Hf₂ZrNbO₈ in Pmm2, #25, (001) plane strained biaxially by +2% by GGA-PBEsol => lattice constant a 3.627 Å, lattice constant b 3.627 Å, lattice constant c 10.11 Å, density 8.356 g/cm³, mean distance to the nearest neighbour 2.077 Å, shortest distance from O to its first shell of neighbours 2.058 Å
KF in Fm-3m by r²SCAN => lattice constant a 5.316 Å, density 2.568 g/cm³, mean distance to the nearest neighbour 2.658 Å; vs measured: a = 5.34 Å (298 K, x-ray diffraction), density 2.524 g/cm³ (halite type, X-ray density)
WGe₂ (tungsten digermanide) in I4/mmm, #139, at 3 GPa by GGA-PBEsol => lattice constant a 3.289 Å, lattice constant c 8.154 Å, density 12.39 g/cm³, mean distance to the nearest neighbour 2.667 Å, shortest distance from Ge to its first shell of neighbours 2.661 Å, longest distance from Ge to its first shell of neighbours 2.746 Å; vs measured: WGe2 (MoSi2 type, I4/mmm) at ambient pressure: density 12.1 g/cm³ (X-ray density, Ge-rich limit of homogeneity range, X-ray powder diffraction); WGe2 (β, MoSi2 type, I4/mmm): a = 3.32, c = 8.192 Å (synthesised at high pressure)
Cu3Ag3Sn2 in P4mm by r²SCAN => lattice constant a 3.292 Å, lattice constant c 12.38 Å, density 9.301 g/cm³, mean distance to the nearest neighbour 2.743 Å, shortest distance from Sn to its first shell of neighbours 2.802 Å, longest distance from Sn to its first shell of neighbours 3.560 Å
HfTi₇Si₇Ge in Pm, #6, at 1.5 GPa by r²SCAN => lattice constant a 6.563 Å, lattice constant b 3.652 Å, lattice constant c 10.05 Å, density 5.396 g/cm³, mean distance to the nearest neighbour 2.491 Å, shortest distance from Hf to its first shell of neighbours 2.629 Å
CdPtH₆ in R3̄, #148, at 1.5 GPa by GGA-PBEsol => lattice constant a 4.474 Å, lattice constant c 11.87 Å, density 7.593 g/cm³, mean distance to the nearest neighbour 1.692 Å, shortest distance from Cd to its first shell of neighbours 2.045 Å, longest distance from Cd to its first shell of neighbours 2.045 Å
In₂ClBr in Amm2, #38 by GGA-PBEsol => lattice constant a 4.440 Å, lattice constant b 4.386 Å, lattice constant c 11.91 Å, density 4.941 g/cm³, mean distance to the nearest neighbour 2.899 Å
WMoSe₄, two-dimensional (2D) nanosheet by LDA => lattice constant a 3.252 Å, lattice constant b 5.633 Å, mean distance to the nearest neighbour 2.508 Å, height between the outermost atoms 3.330 Å, shortest distance from W to its first shell of neighbours 2.508 Å, longest distance from W to its first shell of neighbours 2.512 Å
Sc₂Ru₃Ni₃C₂ in P4̄m2, #115, (001) plane strained biaxially by +1% by GGA-PBE => lattice constant a 4.012 Å, lattice constant c 7.924 Å, density 7.723 g/cm³, mean distance to the nearest neighbour 2.142 Å, shortest distance from Ru to its first shell of neighbours 2.007 Å, longest distance from Ru to its first shell of neighbours 2.062 Å
Cu₂InGaS₄ in I4̄, #82 by GGA-PBE => lattice constant a 5.471 Å, lattice constant c 10.95 Å, density 4.456 g/cm³, mean distance to the nearest neighbour 2.345 Å, shortest distance from Cu to its first shell of neighbours 2.318 Å, longest distance from Cu to its first shell of neighbours 2.334 Å
Hf₃Nb₂O₁₀ in I4/mmm, #139, (001) plane strained biaxially by +2.4% by r²SCAN => lattice constant a 3.638 Å, lattice constant c 24.65 Å, density 8.972 g/cm³, mean distance to the nearest neighbour 2.192 Å, shortest distance from O to its first shell of neighbours 2.183 Å, longest distance from O to its first shell of neighbours 2.572 Å
La₂ScAlO₆ in R3̄, #148, (0001) plane strained biaxially by -1.6% by GGA-PBEsol => lattice constant a 5.467 Å, lattice constant c 13.52 Å, density 6.345 g/cm³, mean distance to the nearest neighbour 2.006 Å, shortest distance from O to its first shell of neighbours 1.893 Å, longest distance from O to its first shell of neighbours 2.050 Å